C40 CrSi2 [P6222], (10-11) surface, ending in Si over CrSi, from the bulk band edges / DFT-HSE06 / conduction band minimum below the vacuum level: 3.4 eV
K$_3$Os(SO$_2$)(CN)$_4$·H$_2$O [P$\bar{1}$], (001)-oriented surface, top layer H (out of NH), then H, O, 2 K, 2 N, O, 2 C, N (out of NH) and S, from the bulk band edges / DFT-HSE06 / conduction band minimum below the vacuum level: 2.0 eV
N$_2$TeTh$_2$ [I4/mmm], (001)-oriented surface, top layer half a layer of Te, then Th, from the bulk band edges / DFT-r2SCAN / conduction band minimum below the vacuum level: 3.9 eV
SbScTe$_3$ [Pnma], (102)-oriented surface, top layer Te, then Sc, from the bulk band edges / r2SCAN+rVV10 / conduction band minimum below the vacuum level: 4.2 eV
Y$_2$Mo$_3$O$_{12}$ (yttrium molybdate) [Pba2], (100)-oriented surface, top layer O (out of 4 O), then O, half a layer of Y$_2$Mo$_2$O$_2$, 3 O (out of 4 O) and O, from the bulk band edges / DFT-HSE06 / conduction band minimum below the vacuum level: 3.5 eV
Tl2Se3 [C2/c], (11-1) surface, ending in Tl over Tl and Se, from the bulk band edges / r2SCAN+rVV10 / conduction band minimum below the vacuum level: 3.6 eV
AlCa$_3$Sb$_3$ [Pnma], (101)-oriented surface, top layer half a layer of Ca$_2$Sb$_2$, then Ca, from the bulk band edges / r2SCAN+rVV10 / conduction band minimum below the vacuum level: 2.7 eV
BeCdTe$_2$ [Pmc2$_1$], (100)-oriented surface, top layer BeTe, then CdTe, from the bulk band edges / r2SCAN+rVV10 / conduction band minimum below the vacuum level: 3.4 eV